Calculated properties

| Crystal | Space group | System | Functional | Remark | Result |
|---|---|---|---|---|---|
| chlorinated m-HfO2(-111) slab with Cl densities of 2.3 nm⁻² (terminal) and 6.9 nm⁻² (bridging) | - | surface Hf atom (bonded to 5 O and Cl, and to F of the adsorbate; 2.8 Å below the adsorbate-free surface's top heavy atom) beside reacted HF (split into F (on Hf) and H (on Cl)), surface coverage 0.76 nm⁻² | HSE06 ΔSCF on r²SCAN+rVV10 geometries | its lab check passed, but had no case like this; other products may be lower; less sure for a transition metal in a compound | Hf 4f7/2 chemical shift referenced to the substrate's own Hf 4f7/2 line 0.12 eV |
| bare (0001)-oriented ruthenium surface | - | C atom (in C6H18N3Ti; bonded to 3 H and N; C-N 1.46 Å; one of 5 alike) of the adsorbed product of the step Ti(NMe2)4 → Ti(NMe2)3* + NMe2*, surface coverage 0.99 nm⁻² | r²SCAN ΔSCF on r²SCAN+rVV10 geometries | not checked against measurements; the product may have lower forms | core-level C 1s binding-energy shift (relative to C bonded to 3 H and N in gaseous Ti(NMe2)4, a mean over 8 such atoms, after adding the adsorbate-free surface's work function) -0.35 eV; initial-state part of the C 1s shift (relative to C bonded to 3 H and N in gaseous Ti(NMe2)4, a mean over 8 such atoms, after adding the adsorbate-free surface's work function) 1.99 eV; final-state (screening) part of the C 1s shift (relative to C bonded to 3 H and N in gaseous Ti(NMe2)4, a mean over 8 such atoms, after adding the adsorbate-free surface's work function) -2.34 eV |
| ZnInGaO4 | R3m | Y on Zn's site, ordered model, charge +1, no free-carrier scattering, averaged over directions | PBEsol (partly with r²SCAN force constants) + T-matrix and Boltzmann transport | the same calculation in r2SCAN missed its lab check on dopants that give free carriers; the defect's scattering is probably a little low; the real, disordered material conducts heat much less well | defect density required to reduce the lattice thermal conductivity by 50% at 300 K 9.3e+20 per cm³ |
| Nb(110) + 3.3 I/nm² (adsorbed on the bare surface) | - | removal of one surface atom as NbI3(g), cell area 0.92 nm² | RPBE//r²SCAN+rVV10 | not checked against measurements; an upper bound | energy cost of removal at the easiest site found, with any ligands abstracted from the surface 7.79 eV |